[HISS] C dangling bond (backed by three Si, a C adatom over a second-layer C) with added Cl near the interface of SiO2 on the polar faces of 4H-SiC, 0.4 Å inside the amorphous SiO2 layer from interface 1, which it forms with the Si face ((0001)) of 4H-SiC (remark: one site in one model; a metastable level in HSE06; a lower structure may be missing; the passivant also bonds to other atoms; the defect moves or rebonds away from this site; a nearby site is lower; a lower state of another sort isn't counted; the same calculation in HSE06 missed its lab check): position of the +2/+1 charge transition level relative to the valence-band maximum of 4H-SiC = 2.19 eV